DFT results

Calculations on a Ga atom (bonded to 4 O at 1.82 to 1.96 Å) in a-In-Ga-O (cation ratio In:Ga = 1:5) (no defects, quench #6) with r2SCAN meta-GGA (remark: such values missed their lab check; a learned potential made the glass) yield a quadrupole coupling C_Q of ⁷¹Ga of -19.2 MHz and a field-gradient asymmetry η of 0.41.